Simulation summary

Task: estimate the r2SCAN+rVV10 result for glassy In₀.₇₄Hf₀.₂₆Ox (remark: a learned potential made the glass).
Answer: Cahill-Pohl minimum thermal conductivity at 300 K 0.87 W/(m K), Cahill-Pohl minimum thermal conductivity at high temperature 0.97 W/(m K), longitudinal speed of sound 4.81 km/s and transverse speed of sound 2.40 km/s

Q: What does r2SCAN+rVV10 give for amorphous Hf76Ti13Al11 oxide (remark: a learned potential made the glass)?
A: The Cahill-Pohl minimum thermal conductivity at 300 K is 0.98 W/(m K), the Cahill-Pohl minimum thermal conductivity at high temperature is 1.1 W/(m K), the longitudinal speed of sound is 5.07 km/s and the transverse speed of sound is 2.63 km/s.